Simulation summary

We ran SevenNet-l3i5 (machine-learned potential) on Al1 Cu2 O4 Sc1 (P-3m1) and found that its lowest optical phonon at the zone centre (negative if imaginary) is 61.19 cm⁻¹. We ran vdW-DF-cx on Ge-II and found that its lowest optical phonon at the zone centre (negative if imaginary) is 52.83 cm⁻¹. When Al1 In1 N4 Sc2 (C2/m) (uniaxial strain ε = +2.4% along [100]) is calculated with DFT (PBEsol), the lowest optical phonon at the zone centre (negative if imaginary) is 140.2 cm⁻¹. We ran r2SCAN+D3(BJ)-ATM on F1 K1 (Fm-3m) (uniaxial strain ε = +2% along [001]) and found that its lowest optical phonon at the zone centre (negative if imaginary) is 168.3 cm⁻¹, its mean electronic relative permittivity is 1.935, its long-wavelength refractive index (mean over directions) is 1.391 and its birefringence (extraordinary less ordinary index) is -0.004. Experiment gives unstrained F1 K1 (Fm-3m) an electronic permittivity of 1.8 (square of refractive index) and a refractive index of 1.363 (at 589 nm).